Simulation summary

C vacancy near the interface of SiO2 on 4H-SiC(11-20), in 4H-SiC, d = 3.8 Å from interface 2, site CN = 4 (Si) / hybrid DFT (HSE06) (remark: one site in one model; a metastable level; includes a wider rearrangement of the stack; this method missed its lab check; includes rebonding) / ε_vert(0 → -1) − E_VBM of 4H-SiC: 3.63 eV / Franck-Condon shift in the final state of the 0 → -1 charge transition: 0.64 eV / ε_vert(-1 → 0) − E_VBM of 4H-SiC: 1.70 eV / Franck-Condon shift in the final state of the -1 → 0 charge transition: 1.30 eV / offset ΔQ of the potential energy minima in the configuration coordinate diagram, 0/-1: 6.8 amu^½ Å